First-principles data

Task: estimate the r2SCAN on r2SCAN+rVV10 geometries result for an O atom (in C6H19N3OTa; bonded to H and Ta; accepting 2 H bonds from O, donating an H bond to O) of the adsorbed product of the step O-Ta(NMe2)4* + H2O → O-Ta(NMe2)3(OH)* + HNMe2 (earlier: Ta(NMe2)5 binds at O-H and loses NMe2 as HNMe2) on α-cristobalite SiO2(101) with 4.9 single silanols per nm² (coverage 0.61 per nm²) (remark: the product may have lower forms).
Answer: Bader charge of O (ground state) -1.34 e, Bader charge of O (with the core hole, counting its charge) -0.84 e and adsorbate's gain of Bader electrons with the core hole (which overstates the charge transfer) 0.15

Task: estimate the r²SCAN result for a niobium dopant on a hafnium site (NbHf) in baddeleyite-type HfO$_2$ (charge state +1).
Answer: Bader charge of O (one atom 1.9 Å from the defect's centre) -1.22 e, Bader charge of O (one atom 2.0 Å from the defect's centre) -1.23 e, Bader charge of O (mean over 2 atoms 2.1 Å from the defect's centre, the lower in value of 2 sorts there) -1.31 e, Bader charge of O (one atom 2.1 Å from the defect's centre, the higher in value of 2 sorts there) -1.25 e, Bader charge of O (mean over 2 atoms 2.2 Å from the defect's centre) -1.33 e and Bader charge of Hf (one atom 3.3 Å from the defect's centre) 2.65 e

Task: estimate the r2SCAN on r2SCAN+rVV10 geometries result for a surface O atom (bonded to In, and to Mo of the adsorbate; 1.0 Å above the adsorbate-free surface's top heavy atom) beside reacted MoO2Cl2 (split into ClMoO2 (on In and O) and Cl (on In)) on bare bixbyite In2O3(111) (coverage 0.56 per nm²) (remark: other products may be lower).
Answer: Bader charge of O (ground state) -0.95 e and Bader charge of O (with the core hole, counting its charge) -0.62 e

Q: What does r²SCAN give for a silver dopant on a gallium site (AgGa) in monoclinic InGaZnO$_4$ (space group #10) (Ga and Zn ordered in rows, charge -2, atom: O with 1 Ga at 1.81 Å, 2 Zn at 1.90 to 2.05 Å and 1 Ag at 2.29 Å, 2.3 Å from the defect)?
A: The Bader charge of O (ground state) is -1.27 e and the change in the Bader charge of O (from the perfect crystal) is 0.03 e.

Q: What does r2SCAN on r2SCAN+rVV10 geometries give for a surface O atom (bonded to 3 Al, and to Nb of the adsorbate; 0.1 Å below the adsorbate-free surface's top heavy atom; O-Al 1.82 to 1.99 Å, O-adsorbate Nb 2.17 Å) beside reacted NbCl5 (split into Cl4Nb (on Al and O) and Cl (on Al)) on clean α-Al$_2$O$_3$(0001) slab (surface coverage 0.73 nm⁻²) (remark: other products may be lower)?
A: The Bader charge of O (ground state) is -1.54 e and the Bader charge of O (with the core hole, counting its charge) is -0.94 e.

Q: What does r2SCAN on r2SCAN+rVV10 geometries give for an O atom (in CH3O3S; bonded to S, and to Zr of the surface; one of 3 alike) of the adsorbed product of the step OH* + MeSO3H → O3SMe* + H2O on monoclinic ZrO$_2$($\bar{1}$11) hydroxylated to 4.5 bridged OH groups/nm² (surface coverage 0.75 nm⁻²) (remark: the product may have lower forms)?
A: The Bader charge of O (ground state) is -1.37 e, the Bader charge of O (with the core hole, counting its charge) is -0.78 e, the adsorbate's gain of Bader electrons with the core hole (which overstates the charge transfer) is 0.17 and the range of the initial-state O 1s shifts over the like atoms (highest less lowest) is 0.24 eV.

Task: estimate the r²SCAN result for a titanium dopant on a lanthanum site (TiLa) in hexagonal La$_2$O$_3$ (charge +1, atom: O with 5 La at 2.43 to 2.81 Å, 3.5 Å from the defect).
Answer: Bader charge of O (ground state) -1.41 e and change in the Bader charge of O (from the perfect crystal) 0.03 e

Q: What does r2SCAN on r2SCAN+rVV10 geometries give for a surface O atom (bonded to 2 Ru, and to Si of the adsorbate; 0.5 Å above the adsorbate-free surface's top heavy atom) beside reacted Si2Cl6 (split into Cl4Si2 (on O and Ru) and 2 × Cl (on Ru)) on (0001) face of ruthenium with 25% of its hcp hollows filled by oxygen in a 2×2 superstructure (surface coverage 0.99 nm⁻²) (remark: other products may be lower)?
A: The Bader charge of O (ground state) is -1.35 e and the Bader charge of O (with the core hole, counting its charge) is -0.88 e.

Task: estimate the r2SCAN on r2SCAN+rVV10 geometries result for a surface O atom (bonded to Zn, and to Si of the adsorbate; 0.1 Å above the adsorbate-free surface's top heavy atom) beside the adsorbed product of the step O-H* + SiMe3(NMe2) → O-SiMe3* + HNMe2 on hydroxyl-terminated wurtzite ZnO(0001) with bridging OH at a surface density of 5.6 nm⁻² (surface coverage 0.92 nm⁻²) (remark: the slab has an unscreened polarization field; the product may have lower forms).
Answer: Bader charge of O (ground state) -1.50 e and Bader charge of O (with the core hole, counting its charge) -0.91 e

Q: What does r²SCAN give for a complex of a nitrogen dopant on an oxygen site and a niobium dopant on a tin site (NO–NbSn) in rutile SnO$_2$ (charge state 0)?
A: The Bader charge of O (mean over 2 atoms 3.2 Å from the defect's centre) is -1.28 e, the Bader charge of O (mean over 2 atoms 3.8 Å from the defect's centre) is -1.29 e, the Bader charge of Sn (one atom 4.1 Å from the defect's centre) is 2.57 e and the Bader charge of Sn (one atom 4.7 Å from the defect's centre) is 2.57 e.

Q: What does r²SCAN give for interstitial H next to interstitial O in HfZrO4 (space group Pc) (polar orthorhombic phase, Hf and Zr in alternate (001) planes, charge +1, on the O site with 2 Zr at 2.04 to 2.16 Å and 1 Hf at 2.13 Å)?
A: The Bader charge of O (one atom 0.9 Å from the defect's centre) is -1.33 e, the Bader charge of O (one atom 1.6 Å from the defect's centre) is -0.71 e, the Bader charge of Zr (one atom 1.7 Å from the defect's centre) is 2.64 e, the Bader charge of O (one atom 2.1 Å from the defect's centre) is -1.34 e, the Bader charge of Hf (one atom 2.2 Å from the defect's centre) is 2.66 e and the Bader charge of O (one atom 2.7 Å from the defect's centre) is -1.34 e.

Task: estimate the r2SCAN on r2SCAN+rVV10 geometries result for an O atom (bonded to H and O; donating an H bond to O) of intact adsorbed H2O2 on Mo(110)-(2×1) with 0.5 ML of O in threefold hollow sites (surface coverage 0.89 nm⁻²) (remark: at best metastable, as a reacted form is lower).
Answer: Bader charge of O (ground state) -0.65 e, Bader charge of O (with the core hole, counting its charge) -0.77 e and adsorbate's gain of Bader electrons with the core hole (which overstates the charge transfer) 0.92